Calculated properties

[DFT (r2SCAN)] amorphous multicomponent oxide with In, Ga and Zn cations in a mole ratio of 2:3:1, O atom (bonded to 1 In and 2 Ga; 3.66 Å from the defect) at an O vacancy holding two H (charge 0; as two H on metals; the missing O was bonded to 1 In and 2 Ga; nearest metals In at 1.9 Å, Ga at 2.0 Å, Ga at 2.5 Å, Ga at 3.2 Å and Ga at 3.6 Å) (remark: not checked against measurements; a learned potential made the glass; includes a lasting rearrangement of the glass; with the core hole its sign may differ): initial-state O 1s binding energy relative to the average for oxygen in the defect-free film = -0.14 eV, initial-state O 1s core-level binding energy shift relative to the same atom in the defect-free structure = 0.16 eV
[DD-r²SCAN] germanium (Ge), (S_Ge–Sn_Ge) defect complex, lowest formation energy configuration for each q: lowest principal value of the elastic dipole tensor for q = +2, EF = E_VBM (positive = expansive) = 5.9 eV, middle of the three eigenvalues of the elastic dipole P, charge state q = +2, Fermi level pinned at the VBM, P > 0 for expansion = 7.1 eV, elastic dipole tensor, max. principal value (q = +2, EF at VBM, > 0 for expansion) = 7.1 eV
[DFT (r2SCAN)] amorphous In-Ga-Zn oxide (In:Ga:Zn = 4:2:3), Ga atom (bonded to 4 O; 3.39 Å from the defect) at interstitial H (charge -1; as a hydroxyl; nearest metals Zn at 2.4 Å, In at 2.7 Å, In at 2.8 Å, In at 2.8 Å and Ga at 3.4 Å) (remark: not checked against measurements; a learned potential made the glass; it may ionize in a larger cell; metals trap two of the electrons, and in HSE06 such forms are almost never as stable as charge +1; includes a lasting rearrangement of the glass; without the cell's charged background, about 0.2 eV higher per unit of positive charge; with the core hole its sign may differ): initial-state Ga 1s binding energy relative to the average for gallium in the defect-free film = 0.19 eV, initial-state Ga 1s core-level binding energy shift relative to the same atom in the defect-free structure = 0.02 eV
[scalar-relativistic r²SCAN] isolated neutral Lu–Re atom pair, lowest state found, V(r)/(Z_1Z_2e²/4πε_0r) (remark: not checked against measurements; lacks spin-orbit coupling, which matters here): screening function at an interatomic distance of 1.8 Å = 4.65e-05, screening function at an interatomic distance of 2 Å = -2.62e-05, screening function at an interatomic distance of 2.2 Å = -6.08e-05
[LAK on r²SCAN geometries] underdense amorphous InGaZnO₄ of density 4.75 g/cm³, H atom (of a hydroxyl; nearest O at 0.976 and 3.00 Å; its O has Zn at 1.98 Å (which has 4 O), Zn at 2.10 Å (3 O), In at 2.44 Å (5 O); H at 1.71 Å) at two interstitial H from a split H2 (charge 0; as one H on metal and a hydroxyl; the metals nearest to either H are In at 1.7 Å, Zn at 2.4 Å, Zn at 2.4 Å, In at 2.8 Å and Zn at 3.4 Å) (remark: such values missed their lab check, which had only other elements; a learned potential made the glass; the structure isn't a minimum in HSE06): ²H quadrupole coupling constant C_Q = 0.268 MHz, ηQ = 0.04
[DFT (r2SCAN)] interfacial Zr in the Rh(111)/Ti-TiN(111) coincidence interface (Ti-terminated TiN), one impurity atom per 1.00 nm², near-coincidence match of 16:13 surface cells, in-plane rotation 13.9°, misfit accommodated by straining TiN -0.4% and -0.4% (remark: this method missed its lab check; an idealized interface, with no sites tried inside the TiN; the conductor would break within itself first): change in ideal work of separation per segregant atom, Rice-Wang thermodynamic model, segregant on the TiN fracture surface (negative if embrittling) = 2.92 eV, change in ideal work of separation per unit area on solute segregation, solute remaining on the TiN surface = 0.47 J/m^2
[RPBE] aluminum nitride (AlN) (#216), sheared along [112̄] on (111), cell otherwise free to relax (remark: not checked against measurements): engineering shear strain γm corresponding to the stress maximum = 36.8 %
[LAK on r²SCAN geometries] amorphous gallium-zinc oxide (1:5 Ga:Zn), O atom (bonded to 1 Ga and 3 Zn; 2.58 Å from the defect) at an O vacancy holding two H (charge +2; as one H on metal and a hydroxyl; the missing O was bonded to 1 Ga and 3 Zn; nearest metals Ga at 1.8 Å, Zn at 1.9 Å, Zn at 2.5 Å, Ga at 3.2 Å and Zn at 3.2 Å) (remark: such values missed their lab check; a learned potential made the glass): C_Q (e²qQ/h) of ¹⁷O = 3.04 MHz
[hybrid DFT (HSE06)] α-quartz silica, (Ge_Si–V_O) defect complex, lowest formation energy configuration for each q (remark: not checked against measurements): lowest eigenvalue of the elastic dipole tensor in charge state 0 (positive for lattice expansion) = -8.7 eV, intermediate eigenvalue of the elastic dipole tensor in charge state 0 (positive for lattice expansion) = 1.1 eV, highest principal component of the elastic dipole tensor, P_max (charge state 0, positive for expansion of the host) = 2.3 eV
[PW6B95-D3(BJ)//ωB97X-D3(BJ)] SiBr₃F + HF → SiBr₂F₂ + HBr (gas-phase protonolysis): ΔH_rxn at 298 K = -57.6 kJ mol⁻¹
[DFT (r2SCAN)] Cd substituting for Ti at the (11-21)[1-100] symmetric tilt grain boundary in hcp Ti, GB doped with 1 Cd per 0.25 nm², tension along z (GB normal) at 0 K, εxx = εyy = 0, 36-site bicrystal, min. width 5.1 Å, inter-GB distance 13 Å, εzz referred to the undoped bicrystal length, σzz > 0 for tension (remark: a lower structure of the boundary may exist; the cell's two boundaries interact; the boundary hardly binds this guest, so it's unlikely to reach this coverage): normal component of stress at 0% extension = -0.3 GPa, normal component of stress at 3% extension = 4.7 GPa, normal component of stress at 6% extension = 8.7 GPa, normal component of stress at 9% extension = 11.3 GPa, normal component of stress at 12% extension = 13.0 GPa, normal component of stress at 15% extension = 14.6 GPa
[rev-vdW-DF2] AlH₃ adsorbed on Al/Cu-terminated θ-CuAl₂ (101) slab: minimum adsorbate–surface Al–Cu distance = 2.43 angstrom, shortest bond from adsorbate Al to surface Al = 2.75 angstrom, minimum adsorbate–surface H–Al distance = 1.77 angstrom, maximum Al-H bond length within the adsorbate = 1.75 angstrom
[DFT (r2SCAN)] an extra Sn atom in amorphous SiBCN with 8% H, charge +4, mean over cells' lowest sites (remark: the glass is a bond-switching model; the guest binds to a flaw of the glass in some cells): net Bader charge of Sn = 1.28 e, total spin moment of the cell = 0.0 μ_B
[r²SCAN+rVV10] NH₂/H-terminated GaN(101̄0) (one NH₂ per surface Ga, one H per surface N), reaction N-GaCl2* + NH3 → N-GaCl(NH2)* + HCl (co-reactant's ligand exchange; following N-H* + GaCl3 → N-GaCl2* + HCl; the grafted Ga is bonded to one N and one NH2 of the surface), 0.99 nm² surface cell: Ga–N interatomic distance for the new bond in the product structure = 1.89 angstrom
[PBEsol ΔSCF on r²SCAN+rVV10 geometries] clean β-Ga₂O₃(010) surface, C atom (in C6H16NSi; bonded to H, N and 2 C; C-N 1.52 Å, C-C 1.53 Å) of reacted SiH3(NiPr2) (split into C6H16NSi (on Ga and O) and H (on Ga)), areal coverage of 0.73 per square nanometer (remark: its lab check passed, but had no case like this; the surface is metastable, as it has a lower form; other products may be lower): binding energy Eb of the carbon 1s level with respect to the vacuum level of the surface without adsorbates (calibrated to one measured line) = 291.74 eV
[B3LYP-D4/C-PCM] first transition state of Ga-N bond breaking in the aqueous etching of GaN by HF (modeled with the Ga(OH)₂(H₂O)-NHGa(OH)₂(H₂O) cluster), 3 further explicit waters, etchant at 1 mol/L, a path on which the metal first binds the new group; at this point: Ga-F forms: d(Ga–N) for the bond to the leaving group = 1.963 angstrom, magnitude of the imaginary wavenumber = 97 cm^-1, length of the partially formed Ga-F bond = 2.506 angstrom, attack angle relative to the bond to the leaving group = 79 °
[RPBE//rev-vdW-DF2] reaction Rh(cyclo[CCH2CH2CHCHCH2CH2CH])(Cp)* → Rh(Cp)* + cyclo[CCH2CH2CHCHCH2CH2CH]* on Rh(100) (remark: this method puts whole depositions too far uphill; an adsorbate's ring lies on the surface, and has nearly left its metal): ΔrE for separately adsorbed species = -0.45 eV
[HSE06 on r²SCAN+rVV10 geometries] monoclinic (P21/c) ZrO2 with Ba on 6.25% of the cation sites and W on 6.25% of the cation sites, stress-free, one quasi-random Zr28Ba2W2O64 cell (remark: not checked against measurements): calculated bandgap (counting any defect levels) = 4.11 eV
[LAK on r²SCAN geometries] amorphous multicomponent oxide with In, Ga and Zn cations in a mole ratio of 1:4:1, O atom (bonded to 2 Ga and 1 Zn; to 3 Ga without the defect; 4.00 Å from the defect) at an O vacancy (charge 0; the missing O was bonded to 1 In, 1 Ga and 1 Zn; nearest metals In at 2.3 Å, Zn at 2.3 Å, Ga at 2.6 Å, Ga at 2.6 Å and Zn at 3.2 Å) (remark: such values missed their lab check; a learned potential made the glass; it may ionize in a larger cell; includes a lasting rearrangement of the glass): C_Q (e²qQ/h) of ¹⁷O = 5.00 MHz
[DFT-PBEsol] Mn on the Ti sublattice at the (131) twin in C54 TiSi₂, 2.74 solute atoms per nm², with a the shortest axis and c the longest (remark: the functionals differ on the solute's moment): magnetic moment of the Mn solute = 0.00 μ_B
[G0W0@ωB97X-D3(BJ)//ωB97X-D3(BJ)] gaseous TiF(NH3), name: amminefluorotitanium (remark: not checked against measurements; a ground state's spin is unsure): binding energy of occupied level 7, counted from the highest, with levels of like energy grouped = 29.7 eV, binding energy of occupied level 8, counted from the highest, with levels of like energy grouped = 32.9 eV, binding energy of occupied level 9, counted from the highest, with levels of like energy grouped = 39.2 eV
[DFT (r2SCAN)] trimolybdenum silicide (Mo₃Si) (#223), V solute, Δμi ≤ 0 and vacancy E_f ≥ 0 as the only bounds on the rich limits, no limits from other compounds (remark: not checked against measurements): activation energy for interstitial diffusion at equilibrium under Mo-rich conditions, referenced to the most stable site = 7.57 eV, activation energy for interstitial diffusion at equilibrium under Si-rich conditions, referenced to the most stable site = 8.01 eV
[PBEsol ΔSCF on r²SCAN+rVV10 geometries] clean monoclinic HfO₂(1̄11) surface, surface Hf atom (bonded to 6 O, and to N of the adsorbate; 0.8 Å below the adsorbate-free surface's top heavy atom; one of 2 alike) beside intact adsorbed ZrCp(NMe2)3, areal coverage of 0.76 per square nanometer (remark: its lab check passed, but had no case like this; less sure for a transition metal in a compound): Hf 4f7/2 core-level shift with respect to the substrate line = -0.22 eV
[binary-encounter-Bethe (BEB) theory on G0W0 levels//ωB97X-D3(BJ)] gaseous IrCl2Br2, name: dibromodichloroiridium (remark: not checked against measurements; a ground state's spin is unsure): total electron impact ionisation cross-section at 10 eV = 0.0740 Å², total electron impact ionisation cross-section at 12 eV = 0.996 Å², total electron impact ionisation cross-section at 15 eV = 3.98 Å², total electron impact ionisation cross-section at 20 eV = 9.34 Å², total electron impact ionisation cross-section at 30 eV = 15.9 Å², total electron impact ionisation cross-section at 50 eV = 20.7 Å²
[binary-encounter-Bethe (BEB) theory on G0W0 levels//ωB97X-D3(BJ)] gaseous ScCl3(C2H4), name: trichloro(ethylene)scandium (remark: not checked against measurements): total electron impact ionisation cross-section at 12 eV = 0.166 Å², total electron impact ionisation cross-section at 15 eV = 2.87 Å², total electron impact ionisation cross-section at 20 eV = 7.41 Å², total electron impact ionisation cross-section at 30 eV = 13.5 Å², total electron impact ionisation cross-section at 50 eV = 18.2 Å², total electron impact ionisation cross-section at 70 eV = 19.0 Å²
[PBEsol ΔSCF on r²SCAN geometries] gallium antimonide (GaSb), Si_Sb center, charge -1, atom: Ga with 1 Si at 2.43 Å and 3 Sb at 2.68 to 2.69 Å, 2.4 Å from the defect (remark: such values missed their lab check, which had only other elements; one k-point can split like atoms by about 0.3 eV): ΔEB(Ga 2p) relative to the perfect crystal = -0.37 eV
[harmonic transition-state theory on RPBE//rev-vdW-DF2] bond scission in CH₃OH* to give CH₃* and OH* on Mo(321) with a pre-existing N(CH₃)₂ adlayer of density 3.6 nm⁻², 1.11 nm² surface supercell: log10(k_rev/s⁻¹) at 300 °C, per site at unit coverages = -11.5, log10 of the reactive sticking coefficient at 300 °C, neglecting site blocking by the layer = -17.2
[LAK ΔSCF on r²SCAN geometries] amorphous HfO₂ capacitor with Ti₃AlC(001) electrodes, Al atom (bonded to 1 C at 2.17 Å, 5 Ti at 2.90 to 3.06 Å and 1 Hf at 3.33 Å; bonded to the added C; in the electrode's outer plane) at C on O's site (0.4 Å outside the electrode's outer plane) in a stack (remark: atoms' shifts narrowly missed their lab check; one small model of the interface; includes a wider rearrangement of the stack; atoms move off their sites; the stack's own moments are left out): Al 2p BE (vs. EF, calibrated to one measured line) = 72.60 eV
[r²SCAN+rVV10] bare Si(001)-2×1, band of the antisymmetric deformation of GeH3 bonded to Si (2 modes per cell) at the reacting site after the step GeH4(g) → GeH3* + H* (at the two atoms of one dimer (bare Si and bare Si)), 2.4 nm² supercell (remark: not checked against measurements; the product may have lower forms): IIR per cell (E ⊥ surface) = 2.4 km/mol
[harmonic transition-state theory on RPBE//rev-vdW-DF2] Al(acac)(CH₃)₂ → Al(acac)(CH₃) + CH₃, all adsorbed on Pt(111), acac: acetylacetonate: log10(k_rev/s⁻¹) at 300 °C, per site at unit coverages = -3.4, reactive sticking coefficient at 300 °C (log10) = -13.7
[r²SCAN+rVV10] O dangling bond backed by a single Si near the interface of amorphous SiO₂ deposited on monolayer MoS₂, a-SiO₂ side of interface 2, d = 2.4 Å (remark: one site in one model; the same calculation in HSE06 missed its lab check): energy separation from the monolayer MoS₂ VBM up to the (0/-1) transition level = 0.23 eV
[DD-PBE0 on HSE06 geometries] HfSiO4 (I41/amd), La on Hf's site next to interstitial H, charge +1, spin 1/2, about C1 symmetry, nucleus: La with 8 O at 2.24 to 2.50 Å and 1 H at 2.64 Å, part of the defect, 4.79 Å from the atom with the most spin (remark: the defect's images may have set the spin's place; the isotropic part lacks core polarization): ¹³⁹La Fermi contact hyperfine coupling = 14.7 MHz, b(¹³⁹La) (A∥ = a_iso + 2b) = 7.02 MHz